DFT results

Crystal	Space group	Method	Remark	Result
tetragonal Sr4PbSe5	I4/m	r2SCAN+rVV10 shifted to the HSE06 gap	-	static index of refraction (electronic only) 2.46; electronic dielectric constant 6.05; n at 589 nm 2.71; static electronic birefringence 0.160; 589 nm birefringence 0.406; Abbe no. 4.6
trigonal TbAl3Cl12	P3112	r2SCAN+rVV10 shifted to the HSE06 gap	4f levels left out	direct absorption onset at α = 1 μm⁻¹ 5.69 eV; calculated optical absorption onset relative to Eg 0.04 eV; direct absorption onset at α = 10 μm⁻¹ 7.18 eV; coefficient of direct absorption for 589 nm light 0.00 per μm; theoretical maximum power conversion efficiency of a 0.5 μm thick solar cell from direct absorption 0.0 %
trigonal ordered Hf0.5Ti0.5As	P-3m1	DFT-r2SCAN	-	volume per atom 19.0 Å3/atom
tetragonal uranium oxytribromide	P42/mnm	r2SCAN+rVV10	-	⟨q_Bader⟩(U) 2.53 e; ⟨q_Bader⟩(O) -1.08 e; ⟨q_Bader⟩(Br) -0.49 e
monoclinic CaMoO3	C2/c	r2SCAN+U	-	mh at 20° to [001] 2.9 m_0; hole eff. mass (b direction) 13 m_0; hole effective mass at 20° from the a* axis 16 m_0
BaLaPt2Sb2	P-3m1	r2SCAN+rVV10	-	occupation n_5d per Pt atom 9.2; platinum 5d band centre (filled states only, Fermi level at zero) -2.91 eV; occupation n_5s per Sb atom 1.6; antimony 5s band centre (filled states only, Fermi level at zero) -9.46 eV; occupation n_5p per Sb atom 3.9; antimony 5p band centre (filled states only, Fermi level at zero) -2.67 eV
Mg8Pd2In3	Cmmm	DFT-r2SCAN	-	colour parameter L* 89; a* coordinate in CIELAB color space 0.00; yellowness (b*) 3; chroma C* 3
tetragonal Pd3Sb	I4/mmm	DFT-r2SCAN	-	mean atoms-in-molecules (AIM) basin volume for Pd 15.9 Å3; mean atoms-in-molecules (AIM) basin volume for Sb 17.4 Å3
TlCoHfS3	P21/m	DFT-r2SCAN	-	formation enthalpy -1.12 eV per atom
Sr2ScAlSe5	Cmc21	r2SCAN+rVV10 shifted to the HSE06 gap	-	calculated optical absorption onset relative to Eg 0.51 eV; direct absorption onset at α = 10 μm⁻¹ 3.53 eV; coefficient of direct absorption for 589 nm light 0.00 per μm; theoretical maximum power conversion efficiency of a 0.5 μm thick solar cell from direct absorption 5.3 %
TaNbO5	Pnma	DFT-r2SCAN	-	mean atoms-in-molecules (AIM) basin volume for Ta 12.5 Å3; mean atoms-in-molecules (AIM) basin volume for Nb 9.0 Å3; mean atoms-in-molecules (AIM) basin volume for O 18.1 Å3
tetragonal AgVF6	P42/mcm	DFT-r2SCAN	-	formation enthalpy -2.55 eV per atom
NiRh4CuAl2	P4/mmm	DFT-r2SCAN	-	formation enthalpy -0.58 eV per atom
K3TmSb2O6	P-3m1	DFT-r2SCAN	-	electron effective mass 0.76 m_0
tetragonal BaAgAu2Ga	I-4m2	DFT-r2SCAN	-	unscreened Drude plasma energy 4.92 eV; minimum unscreened plasma energy over polarizations 3.90 eV; first (lowest) plasmon energy 9.45 eV; Q_LSP (−ε′/ε″) at 633 nm 0.73; solar absorptance of an opaque sample 34 %; visible light transmission (VLT) through a 10 nm film 35 %
ZrF4·3H2O	P-1	r2SCAN+rVV10	-	pressure coefficient of the band gap dE_g/dP -30.7 meV/GPa; calculated slope of Eg versus the natural logarithm of volume 0.98 eV; calculated change in the smallest direct energy gap per unit volumetric strain 0.97 eV; modulus of hydrostatic compression 31.9 GPa